Calculated properties

Calculations on LaIr2 on AlSb(110) with DFT-r2SCAN yield an interface energy of 0.40 J/m².
Calculations on Na₂HgO₂ (001) deposited on MgTa₂O₆ (100) with r2SCAN+rVV10 with HSE06 band edges yield a valence offset (film less substrate) of 3.48 eV and a conduction offset (film less substrate) of 1.83 eV.
With DFT-r2SCAN, we obtain for a film of Al on GaN (101̄0) an interface energy of -0.51 J/m².
With r2SCAN+rVV10, we obtain for the TiAl (110)/HfSi₂ (010) interface a work of separation of 3.49 J/m², a shortest distance across of 2.51 Å and a contact potential of -1.32 eV.
With DFT-r2SCAN, we obtain for YB12 on c-BN(001) an interface energy of 2.76 J/m².
Calculations on N_Ge or N_Si at the Si₀.₅Ge₀.₅/Ge(001) heterointerface (1.55×10¹⁴ per cm²) with DFT-r2SCAN (remark: another sort of site lies lower; the alloy is an ordered stand-in) yield an energy relative to the main interface site (in place of Ge, in the interior of Ge) of 0.50 eV, an energy relative to the main interface site (in place of Ge, in the sixth atomic layer of Ge) of 0.50 eV, an energy relative to the main interface site (in place of Ge, in the third atomic layer of Ge) of 0.49 eV, an energy relative to the main interface site (in place of Ge, in the first atomic layer of Ge) of 0.30 eV, an energy relative to the main interface site (as an interstitial, in the interface) of -1.02 eV and an energy relative to the main interface site (in place of Si, in the second atomic layer of Si0.5Ge0.5) of 0.00 eV.
With r2SCAN+rVV10, we obtain for the Y₂C₃ (110)/Ca₃PN (110) interface (remark: this method failed a lab check: work of separation) a work of separation of 2.18 J/m².
Calculations on AgAlTe2 in I-42d with dielectric-dependent hybrid r2SCAN yield a calculated band gap with spin-orbit coupling of 2.31 eV. Experiment gives AgAlTe2 (I-42d) a band gap of 2.27 eV.
With DFT-r2SCAN, we obtain for F in Ta at 750 K a free energy of segregation to grain boundaries of -1.276 eV, a segregation energy at the deepest site of -1.185 eV and a volume added per dissolved atom of 9.694 Å³.
With r2SCAN+rVV10 with HSE06 band edges, we obtain for β-W (110) on a cubic SrZrO₃ (110) substrate (remark: this method failed a lab check: a barrier's change between two metals on one substrate) an electron barrier of 1.14 eV and a hole barrier of 3.71 eV.
Calculations on the Bi₂SiO₅ (100)/CuCl (100) interface with r2SCAN+rVV10 yield a work of separation of 0.87 J/m², a shortest distance across of 1.94 Å and an interface dipole of -1.27 eV.
Calculations on the In₀.₈₁₂₅Al₀.₁₈₇₅As₀.₅₆₂₅P₀.₄₃₇₅/InP heterojunction grown on InP(001) with HSE06 + spin-orbit coupling yield an electron barrier from the first layer into the second of 0.005 eV, a hole barrier from the first layer into the second of 0.193 eV, a calculated first layer's gap of 1.186 eV and a calculated second layer's gap of 1.384 eV.
Calculations on Im-3m W(110) on F-43m BP(110) with r2SCAN+rVV10 with HSE06 band edges (remark: this method failed a lab check: a barrier's change between two metals on one substrate) yield an electron barrier of 0.85 eV and a hole barrier of 1.10 eV.
Calculations on the Na₃OCl (110)/cubic HfO₂ (110) interface with r2SCAN+rVV10 yield a work of separation of 1.86 J/m², a shortest distance across of 2.07 Å and an interface dipole of -3.92 eV.
Calculations on the SiB₃ (010)/TiS₂ (0001) interface with r2SCAN+rVV10 yield a work of separation of 1.07 J/m², a shortest distance across of 2.16 Å and an interface dipole of -0.37 eV.
Calculations on a film of Ti₀.₇Si₀.₃O₂ on InAlAs₂ with r2SCAN with hybrid band edges (remark: a learned potential made the glass; this method failed its lab check) yield an electron barrier of 0.887 eV and a hole barrier of 3.653 eV.
Calculations on the cubic HfO₂ (110)/SnS (100) interface with r2SCAN+rVV10 yield a work of separation of 0.71 J/m², a shortest distance across of 2.32 Å and an interface dipole of -0.40 eV.
Calculations on the In₀.₃₁₂₅Al₀.₆₈₇₅P/Al₀.₀₆₂₅Ga₀.₉₃₇₅As₀.₇₅P₀.₂₅ heterojunction grown on GaAs₀.₇₅P₀.₂₅(001) with HSE06 + spin-orbit coupling yield an electron barrier from the first layer into the second of 0.219 eV, a hole barrier from the first layer into the second of -0.705 eV, a calculated first layer's gap of 2.182 eV and a calculated second layer's gap of 1.697 eV.
Calculations on the ZrRh₃ (110)/PtSi (101) interface with r2SCAN+rVV10 yield a work of separation of 4.26 J/m², a shortest distance across of 2.22 Å and a contact potential of -0.61 eV.
Calculations on a film of Os on ZnO (0001̄) with DFT-r2SCAN yield an interface energy of 3.05 J/m².
With r2SCAN+rVV10, we obtain for the ScPd₃ (111)/BaPdS₂ (110) interface a shortest distance across of 2.30 Å and an interface dipole of 1.66 eV.
With r2SCAN+rVV10, we obtain for monolayer WSe2 on Re(0001) a unrelaxed work of separation of 1.146 J/m², a spacing of 2.583 Å, a work function of the contact of 5.077 eV and a change of vacuum level on adding the sheet of -0.924 eV.
With r2SCAN+rVV10, we obtain for YVO₄ (100) (zircon structure) with a Ca (111) overlayer (remark: this method failed its lab check) a work of separation of 1.75 J/m², a work of adhesion (at most twice the metal's surface energy) of 1.12 J/m² and a contact angle of 0 degrees.
Calculations on ZnGeAs₂ (110) deposited on CuInSe₂ (110) with r2SCAN+rVV10 with dielectric-dependent hybrid r2SCAN band edges (remark: not checked against measurements) yield a valence offset (film less substrate) of 0.33 eV and a conduction offset (film less substrate) of 0.54 eV.
Calculations on GaSb/GaP0.125Sb0.875 on GaSb(001) with HSE06 + spin-orbit coupling yield an electron barrier from the first layer into the second of -0.103 eV, a hole barrier from the first layer into the second of 0.009 eV, a calculated first layer's gap of 0.589 eV and a calculated second layer's gap of 0.495 eV.
With r2SCAN+rVV10 with HSE06 band edges, we obtain for AgGaTe₂ (101) deposited on AgAlTe₂ (101), fit 2 (remark: not checked against measurements) a valence offset (film less substrate) of 0.27 eV and a conduction offset (film less substrate) of -0.63 eV.
With r2SCAN+rVV10, we obtain for Hf-terminated SrHfO₃ (010) (orthorhombic perovskite structure) with an Au (111) overlayer a spacing of 2.39 Å.
With r2SCAN+rVV10, we obtain for the Ti₅Al₂C₃ (0001)/SrTiO₃ (100) interface a shortest distance across of 2.05 Å and an interface dipole of 0.82 eV.
With r2SCAN+rVV10, we obtain for the ZrSeS/Sb₂Te₃ vdW heterojunction a binding energy of 14.33 meV/Å², a spacing of 3.466 Å and an interface dipole of 0.218 eV.
With DFT-r2SCAN, we obtain for a largely disordered Tl₃Ir electrode on ZrO₂, with 2 interfacial O atoms per nm² (remark: a learned potential made the glass) a work function of the parted electrode of 4.105 eV and a unrelaxed work of separation of 1.336 J/m².
With r2SCAN+rVV10, we obtain for the MnIr (110)/Nb₃Sn (100) interface a work of separation of 4.52 J/m², a shortest distance across of 2.65 Å and a contact potential of 0.72 eV.
Calculations on Sb in place of Ge at the interface of NiGe(001) on Ge(001) (1.03×10¹⁴ per cm²) with DFT-HSE06 (remark: the contact is strongly strained; an idealized interface; the same calculation in r2SCAN failed its lab check) yield an energy relative to the main interface site (in place of Ge, in the interior of Ge) of 1.16 eV, an energy relative to the main interface site (in place of Ge, in the third atomic layer of Ge) of 0.38 eV, an energy relative to the main interface site (in place of Ge, in the first atomic layer of Ge) of -0.01 eV, an energy relative to the main interface site (in place of Ge, in the third atomic layer of NiGe) of 0.00 eV and an energy relative to the main interface site (in place of Ge, in the interior of NiGe) of 0.67 eV.